We ran r2SCAN meta-GGA on Zr substituting for Hf (ZrHf) in trigonal Hf2S [P-3m1] (1 in 18) and found that its density of states within about 0.4 eV of the Fermi level is 0.299 states/eV per atom.

When tetragonal Au2Cu [I4/mmm] is calculated with HSE06 hybrid DFT, the density of states within about 0.4 eV of the Fermi level is 0.236 states/eV per atom.

When Bi substituting for Ge (BiGe) in tetragonal SrCuPtGe2 [I-4m2] (1 in 10) is calculated with optB88-vdW, the density of states within about 0.4 eV of the Fermi level is 0.413 states/eV per atom.

We ran r2SCAN meta-GGA on BaNb4O6 [P4/mmm] and found that its density of states within about 0.4 eV of the Fermi level is 0.233 states/eV per atom.

When Sn substituting for Nb (SnNb) in trigonal NbS [P-3m1] (1 in 18) is calculated with r²SCAN+D3(BJ)-ATM+SOC, the density of states within about 0.4 eV of the Fermi level is 0.557 states/eV per atom.

We ran WC on cubic LiCu3 [Pm-3m] and found that its density of states within about 0.4 eV of the Fermi level is 0.296 states/eV per atom.

When monoclinic Zr4Ga2Se3S5 [Cm] is calculated with r2SCAN meta-GGA, the density of states within about 0.4 eV of the Fermi level is 0.320 states/eV per atom.

We ran WC on rhombohedral AgInSe2 [R-3m] and found that its density of states within about 0.4 eV of the Fermi level is 0.351 states/eV per atom.

We ran DFT (PBEsol) on a neutral N vacancy in Ti4AuInN2 [P-6m2] (32-atom cell) and found that its density of states within about 0.4 eV of the Fermi level is 0.606 states/eV per atom.

When In substituting for Ag (InAg) in orthorhombic Ti3AgCu4 [Pmm2] (1 in 4) is calculated with DFT (PBEsol), the density of states within about 0.4 eV of the Fermi level is 0.812 states/eV per atom.

We ran r2SCAN meta-GGA on trigonal V8Ga2C3N3 [P-3m1] and found that its density of states within about 0.4 eV of the Fermi level is 0.607 states/eV per atom.

When orthorhombic Sr4GaSi3 [Pmm2] is calculated with HISS (remark: doubtful: the average over energy may be far from the value at the Fermi level itself, and can even change the other way), the density of states within about 0.4 eV of the Fermi level is 0.233 states/eV per atom.